First-principles data

## Ba3Ca2Nb4O15 (P3m1)
DFT (PBEsol) results
calculated smallest direct gap: 2.614 eV